First-principles data

With LAK on r²SCAN geometries, we obtain for P42/mnm SnO2 with [W_Sn] = 1.1×10²¹ cm⁻³ (4.17% of Sn sites) (periodically doped with neutral impurities, r2SCAN cell parameters from before doping, excluding SOC) (remark: not checked against measurements; dopant states pin the Fermi level, so the carrier count is an estimate) a mean energy of the second-lowest majority-spin W d level in the conduction band (above the valence band edge) of 3.73 eV, a bottom of the second-lowest majority-spin W d level in the conduction band (above the valence band edge) of 3.71 eV, a top of the second-lowest majority-spin W d level in the conduction band (above the valence band edge) of 3.79 eV, a filling of the second-lowest majority-spin W d level in the conduction band of 0.0 % and a share on W of the second-lowest majority-spin W d level in the conduction band of 72 %.
With r2SCAN, we obtain for R3m InGaZnO4 with 25% of the Zn atoms replaced by W (3.1×10²¹ cm⁻³) (Ga and Zn ordered into separate layers, periodic C_1h impurity centers in the neutral charge state, lattice vectors from r2SCAN before doping, SOC off) (remark: not checked against measurements; another form is close in energy, and other methods may prefer it; its carriers are neither clearly free nor bound; the valence band edge is ill-defined) a mean energy of the second-lowest majority-spin W d level in the conduction band (above the valence band edge) of 4.32 eV, a bottom of the second-lowest majority-spin W d level in the conduction band (above the valence band edge) of 3.99 eV, a top of the second-lowest majority-spin W d level in the conduction band (above the valence band edge) of 4.59 eV, a filling of the second-lowest majority-spin W d level in the conduction band of 0.0 % and a share on W of the second-lowest majority-spin W d level in the conduction band of 53 %.